DFT results

When a C atom (in CH3; bonded to 3 H, and to Al of the surface; one of 2 alike) of reacted GaMe3 (split into CH3Ga (on O) and 2 × CH3 (on Al)) on clean α-Al$_2$O$_3$(0001) (at a coverage of 0.73/nm²) is calculated with HSE06 ΔSCF on r2SCAN+rVV10 geometries (remark: not checked against measurements; other products may be lower), the chemical shift ΔE$_b$ of the C 1s core level relative to C with 3 H and one Ga as bonded neighbours in an isolated Ga(CH3)3 molecule is -1.74 eV.
When a C atom (in C4CoO4; bonded to O and Co; C-O 1.14 Å, C-Co 1.79 Å; one of 2 alike) of reacted Co2(CO)8 (split into 2 × C4CoO4 (on Co and Si)) on uncovered (111) face of CoSi$_2$ with a terminal silicon–cobalt–silicon trilayer (at a coverage of 0.91/nm²) is calculated with PBEsol ΔSCF on r2SCAN+rVV10 geometries (remark: not checked against measurements; other products may be lower), the XPS chemical shift of C 1s vs. C bonded to O and Co in the free Co$_2$(CO)$_8$ molecule, corrected by adding the adsorbate-free surface's work function is -1.98 eV.
When a C atom (in C6H16NSi; bonded to H, N and 2 C; one of 2 alike) of reacted SiH3(NiPr2) (split into C6H16NSi (on Mo) and H (on Mo)) on Mo(110) (clean surface) (at a coverage of 0.89/nm²) is calculated with PBEsol ΔSCF on r2SCAN+rVV10 geometries (remark: not checked against measurements; other products may be lower; the hole is probably overscreened in this small cell; a charge-transfer final state, so the main line may lie higher), the core-level C 1s binding-energy shift (relative to C bonded to H, N and 2 C in gaseous SiH3(NiPr2), after adding the adsorbate-free surface's work function) is -0.61 eV.
We ran r2SCAN ΔSCF on r2SCAN+rVV10 geometries on a C atom (in C3H9Si; bonded to 3 H and Si, and to W of the surface; one of 2 alike) of the adsorbed product of the step SiMe3(NMe2) → SiMe3* + NMe2* on bare W(110) (coverage 0.88 per nm²) (remark: not checked against measurements; the product may have lower forms) and found that its C 1s BE shift from C attached to 3 H and one Si in TMSDMA vapor, after addition of the adsorbate-free substrate's work function is -0.83 eV, its initial-state contribution to the C 1s core-level shift relative to C bonded to 3 H and Si in gas-phase SiMe3(NMe2), with the work function of the adsorbate-free surface added is 2.00 eV and its ΔBE_final(C 1s) (screening term, vs C bonded to 3 H and Si in gas-phase Me3SiNMe2, adsorbate-free surface WF added) is -2.83 eV.
We ran r2SCAN ΔSCF on r2SCAN+rVV10 geometries on a C atom (in C4F6; bonded to 2 F and C) of reacted hexafluorobutadiene (turned into C5H3F6 (with CH3 from the slab, on Si)) on CH$_3$-terminated α-cristobalite SiO$_2$(101) (4.9 Si-CH$_3$/nm²) (at a coverage of 0.61/nm²) (remark: not checked against measurements; other products may be lower) and found that its C 1s core-level shift (CLS) from the line of C with bonds to 2 F and to C in gas-phase C$_4$F$_6$ is -1.51 eV, its initial-state C 1s binding energy shift with respect to C bound to 2 F and another C in gaseous C$_4$F$_6$ is -0.71 eV and its final-state contribution to the C 1s core-level shift relative to C bonded to 2 F and C in gas-phase C$_4$F$_6$ is -0.80 eV.
When a C atom (in C6H18HfN3; bonded to 3 H and N; one of 6 alike) of the adsorbed product of the step O-H* + Hf(NMe2)4 → O-Hf(NMe2)3* + HNMe2 on AlN(10$\bar{1}$0) with one OH on each surface Al atom and one H on each surface N atom (at a coverage of 1.08/nm²) is calculated with HSE06 ΔSCF on r2SCAN+rVV10 geometries (remark: not checked against measurements; the surface is metastable, as it has a lower form; the product may have lower forms), the C 1s XPS chemical shift vs. C bonded to 3 H and one N in gaseous tetrakis(dimethylamido)hafnium is -1.17 eV.
When a C atom (in C2H5Ga; bonded to 2 H, C and Ga) of reacted GaEt3 (split into C2H5Ga (on Rh) and 2 × C2H5 (on Rh)) on Rh(111) (clean surface) (at a coverage of 1.01/nm²) is calculated with RPBE ΔSCF on r2SCAN+rVV10 geometries (remark: not checked against measurements; other products may be lower), the core-level C 1s binding-energy shift (relative to C bonded to 2 H, C and Ga in gaseous GaEt3, after adding the adsorbate-free surface's work function) is -0.51 eV.
We ran HSE06 ΔSCF on r2SCAN+rVV10 geometries on a C atom (in C5HF6O2; bonded to 3 F and C; one of 2 alike) of reacted hexafluoroacetylacetone (enol) (split into C5HF6O2 (on Hf) and H (on O)) on amorphous HfO2 with 6.7 OH per nm² (coverage 0.84 per nm²) (remark: not checked against measurements; one small patch, and a learned potential made the glass; other products may be lower) and found that its shift in C 1s binding energy from that of C bonded to 3 F and C in hexafluoroacetylacetone vapor (1.34, 1.34, 1.34 and 1.52 Å from its non-hydrogen neighbors) is -2.16 eV.
We ran HSE06 ΔSCF on r2SCAN+rVV10 geometries on a C atom (bonded to H, 2 C and Pt) of intact adsorbed Pt(MeCp)Me3 on bare (100)-oriented silicon surface with asymmetric dimers in a primitive (2×2) pattern (at a coverage of 0.85/nm²) (remark: not checked against measurements; partly dissociated, with a bond stretched by over 18%; at best metastable, as a reacted form is lower; less sure, as electrons probably drifted into a level that the hole pulls down) and found that its core-level C 1s binding-energy shift (relative to C bonded to H, 2 C and Pt in gaseous Pt(MeCp)Me3, 1.41, 1.43 and 2.33 Å from its heavy neighbours) is -0.86 eV.
We ran r2SCAN ΔSCF on r2SCAN+rVV10 geometries on a C atom (in C6H15O3Si; bonded to 3 H and C; one of 3 alike) of the adsorbed product of the step O-H* + Si(OEt)4 → O-Si(OEt)3* + EtOH on a-InGaZnO$_4$ functionalized with OH at 6.9 groups/nm² (at a coverage of 0.86/nm²) (remark: not checked against measurements; one small patch, and a learned potential made the glass; the surface is metastable, as it has a lower form; the product may have lower forms) and found that its core-level C 1s binding-energy shift (relative to C bonded to 3 H and C in gaseous Si(OEt)4) is -0.71 eV, its initial-state part of the C 1s shift (relative to C bonded to 3 H and C in gaseous Si(OEt)4) is 0.10 eV and its final-state (screening) part of the C 1s shift (relative to C bonded to 3 H and C in gaseous Si(OEt)4) is -0.81 eV.
When C on Si's site next to a vacancy of N in beta-Si3N4 (P63/m) (charge -1, on the N site with 3 Si at 1.73 to 1.74 Å, atom: C with 3 N at 1.55 to 1.56 Å, part of the defect) is calculated with HSE06 ΔSCF on r2SCAN geometries (remark: such values missed their lab check), the C 1s core-level binding energy shift relative to substitutional C on the Si site in charge state 0 is -4.51 eV.
We ran RPBE ΔSCF on r2SCAN+rVV10 geometries on a C atom (bonded to 3 H and C) of intact adsorbed BuOH on bare TiN(100) surface (at a coverage of 0.86/nm²) (remark: not checked against measurements; the hole is probably overscreened in this small cell) and found that its core-level C 1s binding-energy shift (relative to C bonded to 3 H and C in gaseous BuOH, after adding the adsorbate-free surface's work function) is -1.63 eV.
When C$_{Ge}$–H$_{i}$ in diamond-cubic Ge (Fd$\bar{3}$m) (at the measured lattice, charge -1, atom: C with 1 H at 1.10 Å and 3 Ge at 2.05 Å, part of the defect) is calculated with r2SCAN ΔSCF (remark: such values missed their lab check; one k-point can split like atoms by about 0.3 eV), the C 1s core-level binding energy shift relative to substitutional C on the Ge site in charge state 0 is -0.73 eV, the C 1s BE shift due to initial-state effects, relative to the C-on-Ge defect at q = 0 is -1.02 eV and the final-state contribution to the C 1s core-level shift relative to C on the Ge site in charge state 0 is 0.29 eV.
When a C atom (in C6H15NSi; bonded to H, N and 2 C; one of 2 alike) of reacted SiH3(NiPr2) (split into C6H15NSi (on Al and Ru) and 2 × H (on Ru)) on bare RuAl(110) surface (at a coverage of 1.00/nm²) is calculated with PBEsol ΔSCF on r2SCAN+rVV10 geometries (remark: not checked against measurements; other products may be lower), the core-level C 1s binding-energy shift (relative to C bonded to H, N and 2 C in gaseous SiH3(NiPr2), after adding the adsorbate-free surface's work function) is -1.04 eV.
When a C atom (bonded to 1 C at 1.31 Å and 2 Si at 1.83 to 1.84 Å; bonded to the added C; 6.4 Å into the 4H-SiC from the interface) at interstitial C (charge +1; spin moment 1 μB; 7.3 Å into the 4H-SiC from the interface) in a stack of SiO2 on 4H-SiC(11-20) is calculated with HSE06 ΔSCF (remark: atoms' shifts narrowly missed their lab check; one small model of the interface; the mean of any spin-split line; includes a move of the unpaired electrons, which photoemission may not show), the C 1s BE shift (reference: mean peak position inside defect-free 4H-SiC) is 1.03 eV.
When a C atom (bonded to 2 H and 2 C; one of 2 alike) of intact adsorbed BuOH on Cu(111) (clean surface) (at a coverage of 1.14/nm²) is calculated with r2SCAN ΔSCF on r2SCAN+rVV10 geometries (remark: not checked against measurements; the hole is probably overscreened in this small cell), the core-level C 1s binding-energy shift (relative to C bonded to 2 H and 2 C in gaseous BuOH, 1.52 and 1.52 Å from its heavy neighbours, after adding the adsorbate-free surface's work function) is -0.72 eV and the final-state (screening) part of the C 1s shift (relative to C bonded to 2 H and 2 C in gaseous BuOH, 1.52 and 1.52 Å from its heavy neighbours, after adding the adsorbate-free surface's work function) is -1.87 eV.
We ran r2SCAN ΔSCF on r2SCAN+rVV10 geometries on a C atom (bonded to 2 H, C and Ga; C-C 1.52 Å, C-Ga 1.99 Å) of intact adsorbed GaEt3 on bare NiAl(110) surface (at a coverage of 1.08/nm²) (remark: not checked against measurements; at best metastable, as a reacted form is lower) and found that its core-level C 1s binding-energy shift (relative to C bonded to 2 H, C and Ga in gaseous GaEt3, after adding the adsorbate-free surface's work function) is -1.17 eV, its initial-state part of the C 1s shift (relative to C bonded to 2 H, C and Ga in gaseous GaEt3, after adding the adsorbate-free surface's work function) is 0.75 eV and its final-state (screening) part of the C 1s shift (relative to C bonded to 2 H, C and Ga in gaseous GaEt3, after adding the adsorbate-free surface's work function) is -1.92 eV.
We ran PBEsol ΔSCF on r2SCAN+rVV10 geometries on a C atom (in C3H9Si; bonded to 3 H and Si; one of 3 alike) of reacted SiMe3Cl (split into C3H9Si (on O) and Cl (on Ti)) on clean anatase TiO$_2$(101) (at a coverage of 0.86/nm²) (remark: not checked against measurements; other products may be lower) and found that its C 1s CLS (ref.: C bonded to 3 H and 1 Si in gas-phase TMSCl) is -0.87 eV.
When a C atom (in C11H13Hf; bonded to 3 H and Hf) of reacted HfCp2Me2 (split into C11H13Hf (on O) and CH3 (on Ru)) on Ru(0001), with a quarter layer of O in hcp hollows (2×2) (coverage 0.99 per nm²) is calculated with RPBE ΔSCF on r2SCAN+rVV10 geometries (remark: not checked against measurements; other products may be lower), the core-level C 1s binding-energy shift (relative to C bonded to 3 H and Hf in gaseous HfCp2Me2, after adding the adsorbate-free surface's work function) is -0.69 eV.
When a C atom (bonded to 3 H and N; one of 2 alike) of intact adsorbed SiMe3(NMe2) on clean monoclinic ZrO$_2$($\bar{1}$11) surface (at a coverage of 0.75/nm²) is calculated with r2SCAN ΔSCF on r2SCAN+rVV10 geometries (remark: not checked against measurements), the C 1s binding energy shift vs. C bound to 3 H and N in gas-phase DMATMS is -0.48 eV, the ΔBE_initial(C 1s) vs. C bonded to 3 H and N in SiMe3(NMe2)(g) is 0.73 eV and the C 1s XPS shift, final-state part (ref. C bonded to 3 H and 1 N in SiMe3(NMe2) gas) is -1.21 eV.
We ran PBEsol ΔSCF on r2SCAN+rVV10 geometries on a C atom (in C6H15NSi; bonded to 3 H and C; one of 4 alike) of reacted SiH3(NiPr2) (split into C6H16NSi (on N and Ta) and H (on Ta)) on bare cubic TaN(100), distorted (coverage 0.65 per nm²) (remark: not checked against measurements; the thin slab distorts; the surface is metastable, as it has a lower form; the slab is probably too thin, so it may be 0.4 eV off; other products may be lower; the hole is probably overscreened in this small cell) and found that its vacuum-referenced C 1s binding-energy shift (work function of the adsorbate-free surface added) vs. gas-phase SiH$_3$(NiPr$_2$) (C bonded to 3 H and C) is -1.20 eV.
When a C atom (in C2H5O; bonded to 2 H, O and C) of reacted Si(OEt)4 (split into C6H15O3Si (on Ir and O) and C2H5O (on Ir)) on Ir(111) with a quarter monolayer of O adsorbed at fcc hollows in a (2×2) pattern (at a coverage of 0.98/nm²) is calculated with r2SCAN ΔSCF on r2SCAN+rVV10 geometries (remark: not checked against measurements; other products may be lower), the core-level C 1s binding-energy shift (relative to C bonded to 2 H, O and C in gaseous Si(OEt)4, after adding the adsorbate-free surface's work function) is -1.54 eV, the initial-state part of the C 1s shift (relative to C bonded to 2 H, O and C in gaseous Si(OEt)4, after adding the adsorbate-free surface's work function) is 1.02 eV and the final-state (screening) part of the C 1s shift (relative to C bonded to 2 H, O and C in gaseous Si(OEt)4, after adding the adsorbate-free surface's work function) is -2.56 eV.
We ran r2SCAN ΔSCF on interstitial C next to interstitial C in 4H-SiC (P63mc) (4H polytype, charge 0, on the C site with 4 Si at 1.88 to 1.90 Å, atom: C with 1 C at 1.45 Å and 3 Si at 1.82 to 1.86 Å, bonded to the defect's own C) (remark: such values missed their lab check) and found that its C 1s core-level shift relative to the same site in the perfect crystal is -0.44 eV, its C 1s core-level shift with respect to the site-averaged pristine bulk value is -0.47 eV, its initial-state component of the carbon 1s XPS chemical shift, referenced to the same crystallographic site in the defect-free host is -0.56 eV and its ΔE$_B$(C 1s) due to final-state effects (vs. the same site in the pristine host) is 0.12 eV.
When a C atom (in C4F5; bonded to 2 C, and to Ni of the surface) of reacted hexafluorobutadiene (split into C4F5 (on Ni and Si) and F (on Si)) on pristine NiSi(010) in the Pnma setting with b as the smallest lattice parameter (at a coverage of 0.89/nm²) is calculated with RPBE ΔSCF on r2SCAN+rVV10 geometries (remark: not checked against measurements; the thin slab distorts; the surface is metastable, as it has a lower form; other products may be lower), the core-level C 1s binding-energy shift (relative to C bonded to 2 C and F in gaseous C4F6, after adding the adsorbate-free surface's work function) is -6.16 eV.